When Gd2Mo3O12 (Pba2) is calculated with r2SCAN meta-GGA (remark: the magnetic order is undecided), the net magnetic moment is 0.00 μB per atom. When MgNa₂Cl₄ (Pbam) is calculated with r2SCAN meta-GGA, the net magnetic moment is 0.00 μB per atom. We ran r2SCAN meta-GGA on CaBa₃Po₂S₃ (P6₃/mcm) and found that its net magnetic moment is 0.00 μB per atom. We ran r2SCAN meta-GGA on SnNi₄Tb (F4̄3m) (remark: 4f moments left out) and found that its net magnetic moment is 0.00 μB per atom. We ran r2SCAN meta-GGA on AlCa₃N₃ (P6₃/m) and found that its net magnetic moment is 0.00 μB per atom. When ThOS (P4/nmm) is calculated with HSE06 hybrid DFT, the net magnetic moment is 0.00 μB per atom. When ZrSiS₄ (P1̄) is calculated with r2SCAN+rVV10, the net magnetic moment is 0.00 μB per atom. When ThCr2Si2-type Co₂LaP₂ (I4/mmm) is calculated with r2SCAN meta-GGA (remark: the magnetic order is undecided), the net magnetic moment is 0.00 μB per atom. When Co2LaP2 (I4/mmm) is measured, the saturation moment per atom is 0.16 μB. When AlLa₂Si₂ (Cmcm) is calculated with r2SCAN meta-GGA, the net magnetic moment is 0.12 μB per atom. When Al₄AcLa (P6/mmm) is calculated with r2SCAN meta-GGA, the net magnetic moment is 0.00 μB per atom. We ran r2SCAN+rVV10 on ThBa₂C₆ (Cmmm) and found that its net magnetic moment is 0.00 μB per atom. When KHS (I4/m) is calculated with r2SCAN+rVV10, the net magnetic moment is 0.00 μB per atom. When PtLa (Cmcm) is calculated with r2SCAN meta-GGA, the net magnetic moment is 0.00 μB per atom. We ran GGA-PBEsol on LaCuBiAs (P4/nmm) and found that its net magnetic moment is 0.00 μB per atom. We ran r2SCAN meta-GGA on Al₂ThSi (P3̄m1) and found that its net magnetic moment is 0.00 μB per atom. We ran r2SCAN meta-GGA on MgLi₂Cl₄ (Cmmm) and found that its net magnetic moment is 0.00 μB per atom.